HfB2 [P6/mmm], O trapped at a vacancy of B, O next to 1 B; DFT (r2SCAN); ħω_min of the three O normal modes (frozen host): 39 meV; second-lowest of the three local vibrational mode energies of O (host atoms fixed): 52 meV; highest vibrational mode energy ħω of O (host atoms fixed): 95 meV